First-principles data

## amorphous HfO2 with 6.7 OH per nm², reaction [CH3S]* + HfCp(NMe2)3 → NMe2* + [CH3S]Hf(C5H5)(NMe2)2 (HfCp(NMe2)3 = (cyclopentadienyl)tris(dimethylamido)hafnium) at a full inhibitor layer of methanethiol (bound by MeSH + OH* → CH3S* + H2O; 3.3 per nm²), 1.19 nm² cell
HSE06-D3(BJ)//r²SCAN+rVV10 results
remark: not checked against measurements; from a constrained structure, not a true saddle; one patch of a glass that a learned potential made; the true top may be higher
transition-state energy (relative to the separated reactants): -0.51 eV
activation barrier (from the adsorbed state): 0.71 eV

## amorphous SiO$_2$ film surface with an areal OH density of 4.1/nm², reaction WF6 → WF5* + F* at a full inhibitor layer of (dimethylamino)trimethylsilane (bound by SiMe3(NMe2) + H* → SiC3H9* + C2H7N; 2.8 per nm²), 1.45 nm² of surface per supercell
ωB97M-V//r²SCAN+rVV10 results
remark: not checked against measurements; from a constrained structure, not a true saddle; includes a rearrangement of the surface; one patch of a glass that a learned potential made; the slab has a lower form
transition-state energy (relative to the separated reactants): 0.52 eV
activation barrier (from the adsorbed state): 0.86 eV
shift of the transition-state energy by the inhibitor (inhibited less uninhibited surface, each at its best site): 0.20 eV

## borophosphosilicate glass (Si$_{28}$B$_6$P$_4$O$_{75}$, B:P:Si = 3:2:14), reaction P-O + HF → P-F + H-O of one molecule with one P-O bond, local environment of one typical 1.56 Å bond: 4 O around the attacked P, 1 P and 1 Si around the departing O, with a 151° bond angle at the latter
r²SCAN on r²SCAN+rVV10 geometries results
remark: barely checked against measurements; the glass is a bond-switching model; other bonds change too; probably about 0.2 eV too low, to judge by coupled cluster on molecules; the highest of 3 saddles; the H passes by way of another atom; a higher saddle may lie on the way
transition-state energy (relative to the free gas and the empty glass): 0.99 eV
activation barrier (from the molecule's lowest state beside the bond): 1.42 eV

## bare Mo(110), reaction [C5H13O2Si]* + Ru(tmm)(CO)3 → [C5H13O2Si]Ru(tmm)(CO)2* + CO (Ru(tmm)(CO)3 = tricarbonyl(trimethylenemethane)ruthenium) at a full inhibitor layer of trimethoxy(propyl)silane (bound by Si(nPr)(OMe)3 → SiC5H13O2* + CH2O* + ½ H2; 2.0 per nm²), 1.54 nm² cell
r²SCAN+rVV10 results
remark: not checked against measurements; from a constrained structure, not a true saddle
transition-state energy (relative to the separated reactants): 1.50 eV
activation barrier (from the adsorbed state): 2.19 eV

## Ru(0001) (clean surface), reaction [CH3S]* + Ru(EtCp)2 → EtCp* + [CH3S]Ru(EtCp) (Ru(EtCp)2 = bis(ethylcyclopentadienyl)ruthenium) at a full inhibitor layer of methanethiol (bound by MeSH → CH3S* + ½ H2; 6.3 per nm²), 1.57 nm² of surface per supercell
optB88-vdW//r²SCAN+rVV10 results
remark: not checked against measurements; from a constrained structure, not a true saddle
transition-state energy (relative to the separated reactants): 3.81 eV
activation barrier (from the adsorbed state): 4.49 eV

## Cu(111) (clean surface), reaction Hf(OtBu)4 → Hf(OtBu)3* + OtBu* (Hf(OtBu)4 = tetrakis(tert-butoxo)hafnium) at a full inhibitor layer of butylphosphonic acid (bound by BuPO3H2 → PC4H10O3* + ½ H2; 5.4 per nm²), 1.48 nm² of surface per supercell
rev-vdW-DF2//r²SCAN+rVV10 results
remark: not checked against measurements; a structure isn't fully relaxed; a surface atom is drawn up, over an unknown barrier; from a constrained structure, not a true saddle; its electronic state is in doubt
transition-state energy (relative to the separated reactants): 3.62 eV
activation barrier (from the adsorbed state): 4.14 eV
shift of the transition-state energy by the inhibitor (inhibited less uninhibited surface, each at its best site): 3.97 eV

## amorphous Al$_2$O$_3$ film surface with an areal OH density of 7.2/nm², reaction [C6H5N]H* + HfCl4 → [C6H5N]HfCl3* + HCl at a full inhibitor layer of aniline (bound by aniline + OH* → C6H6N* + H2O; 4.5 per nm²), less one molecule per cell,, 1.11 nm² of surface per supercell
r²SCAN+rVV10 results
remark: not checked against measurements; one patch of a glass that a learned potential made; the slab has a lower form
transition-state energy (relative to the separated reactants): 0.25 eV
activation barrier (from the adsorbed state): 1.72 eV
reaction energy (from the separated reactants to the adsorbed products): -0.03 eV
reaction energy (from the separated reactants to the separated products): -0.38 eV

## amorphous WO$_3$ surface bearing 4.1 OH groups per square nanometer, a model of the native oxide on W metal, reaction [C4H9S]* + MoCl5 → Cl* + [C4H9S]MoCl4 at a full inhibitor layer of butanethiol (bound by BuSH + OH* → C4H9S* + H2O; 4.1 per nm²), less one molecule per cell,, 1.46 nm² of surface per supercell
rev-vdW-DF2//r²SCAN+rVV10 results
remark: not checked against measurements; from a constrained structure, not a true saddle; one patch of a glass that a learned potential made
transition-state energy (relative to the separated reactants): 0.17 eV
activation barrier (from the adsorbed state): 1.38 eV

## a-SiOCN (11 at.% H, Si$_{40}$O$_{40}$N$_{18}$C$_{10}$H$_{14}$ supercell), reaction Si-O + H2O → Si-OH + H-O of one molecule with one Si-O bond, one site picked for a low-lying TS, d(Si–O) = 1.68 Å, ∠Si–O–Si = 133°, attacked Si bound to 2 O + 2 C, leaving O to 2 Si
r²SCAN on r²SCAN+rVV10 geometries results
remark: barely checked against measurements; the glass is a bond-switching model; probably about 0.2 eV too low, to judge by coupled cluster on molecules; the attacked bond doesn't fully break
transition-state energy (relative to the free gas and the empty glass): 0.57 eV
activation barrier (from the molecule's lowest state beside the bond): 0.66 eV

## W(110) (clean surface), reaction HfCp(NMe2)3 → Hf(C5H5)(NMe2)2* + NMe2* (HfCp(NMe2)3 = (cyclopentadienyl)tris(dimethylamido)hafnium) at a full inhibitor layer of diethyl sulfide (bound by Et2S → C2H5S* + C2H5*; 2.7 per nm²), 1.48 nm² of surface per supercell
r²SCAN+rVV10 results
remark: not checked against measurements; from a constrained structure, not a true saddle; the inhibitors move aside, over an unknown barrier
transition-state energy (relative to the separated reactants): 1.93 eV
activation barrier (from the adsorbed state): 2.71 eV
shift of the transition-state energy by the inhibitor (inhibited less uninhibited surface, each at its best site): 4.89 eV

## amorphous Si$_3$N$_4$, surface groups: 4.3 NH$_2$/nm² + 4.3 NH/nm², reaction [C2F3O2]* + Mo(CO)6 → [C2F3O2]Mo(CO)5* + CO at a full inhibitor layer of CF3COOH (bound by CF3COOH + NH2* → C2O2F3* + NH3; 3.4 per nm²), less one molecule per cell,, 1.16 nm² of surface per supercell
optB88-vdW//r²SCAN+rVV10 results
remark: not checked against measurements; its edge-sharing tetrahedra may be unusually reactive; one patch of a glass that a learned potential made; the slab has a lower form
transition-state energy (relative to the separated reactants): 0.64 eV
activation barrier (from the adsorbed state): 1.48 eV
reaction energy (from the separated reactants to the adsorbed products): 0.11 eV
reaction energy (from the separated reactants to the separated products): 0.42 eV

## amorphous MoO$_3$ slab with a surface OH density of 4.1 per nm², modeling the native oxide on molybdenum, reaction O-H* + MoO2Cl2 → O-MoO2Cl* + HCl at a full inhibitor layer of aniline (bound by aniline + OH* → C6H6N* + H2O; 2.7 per nm²), less one molecule per cell,, 1.46 nm² of surface per supercell
r²SCAN+rVV10 results
remark: not checked against measurements; from a constrained structure, not a true saddle; one patch of a glass that a learned potential made
transition-state energy (relative to the separated reactants): -0.16 eV
shift of the transition-state energy by the inhibitor (inhibited less uninhibited surface, each at its best site): -0.19 eV